{"formula": "Ir2Ga2Sn", "sg": "Pbcn", "case": "(111) surface", "xc": "DFT-r2SCAN", "E_vac − EF [eV]": 4.54}
{"formula": "Mg3Pt3Au2B(001) slab", "sg": "C2/m, monoclinic", "xc": "DFT-r2SCAN", "E_vac − EF [eV]": 4.55}
{"formula": "LaB3N", "sg": "I4/mmm", "case": "(112) surface", "xc": "DFT-r2SCAN", "E_vac − EF [eV]": 3.29}
{"formula": "Co2Ni(101) slab", "sg": "Immm, orthorhombic", "xc": "DFT-r2SCAN", "E_vac − EF [eV]": 4.99}
{"formula": "LiScPt2(111) slab", "sg": "Fm-3m, cubic", "xc": "DFT-r2SCAN", "E_vac − EF [eV]": 3.70}
{"formula": "Ti9Ta7N24(40-41) slab", "sg": "R-3, rhombohedral", "xc": "DFT-r2SCAN", "E_vac − EF [eV]": 5.92}
{"formula": "LaPd5(20-21) slab", "sg": "P6/mmm, hexagonal", "xc": "DFT-r2SCAN", "E_vac − EF [eV]": 4.07}
{"formula": "Pt2B(0001) slab", "sg": "P-3m1, trigonal", "xc": "r2SCAN+rVV10", "E_vac − EF [eV]": 5.36}
{"formula": "Pt3Bi2Sb", "sg": "Cmcm", "case": "(100) surface", "xc": "DFT-PBEsol", "E_vac − EF [eV]": 4.45}
{"formula": "Hf2ZrGe3", "sg": "Pnma", "case": "(001) surface", "xc": "DFT-r2SCAN", "E_vac − EF [eV]": 3.99}
{"formula": "Tl5Cu4Sc10S20(110) slab", "sg": "Cmcm, orthorhombic", "xc": "r2SCAN+rVV10", "E_vac − EF [eV]": 4.86}
{"formula": "Er2RhSi3", "sg": "Fmmm", "case": "(100) surface", "xc": "r2SCAN+rVV10", "E_vac − EF [eV]": 2.45}
{"formula": "Mg6Zn4In3Te14(0001) slab", "sg": "P-3m1, trigonal", "xc": "r2SCAN+rVV10", "E_vac − EF [eV]": 6.17}
{"formula": "Sr3Be2ZnSi3(011) slab", "sg": "Cmcm, orthorhombic", "xc": "DFT-r2SCAN", "E_vac − EF [eV]": 3.28}
{"formula": "LaIr2Al9(10-11) slab", "sg": "P6/mmm, hexagonal", "xc": "DFT-r2SCAN", "E_vac − EF [eV]": 3.85}
{"formula": "Sc2Mg3Pb3(10-10) slab", "sg": "P63/mcm, hexagonal", "xc": "DFT-r2SCAN", "E_vac − EF [eV]": 3.53}